Calculated properties

* titanium platinum silicide TiPtSi (space group F-43m, No. 216): DFT-PBE formation energy per atom -0.95 eV atom⁻¹